crystal	case	theory	remark	Gibbs energy barrier at 25 °C (largest rise from the reactants or any minimum reached first) [kJ/mol]
aqueous cleavage of the Si-N bond of Si(NH2)2F-NHSiH3 (a cluster model of silicon nitride) by NH2OH (by its O)	1 M etchant, 3 more waters treated explicitly, associative channel, distinct from the lowest-lying path found	PBE0-D3(BJ)/SMD//B3LYP-D4	this method missed its lab check; ωB97M-V's Si-N barriers are far below those from measured etch rates	60.8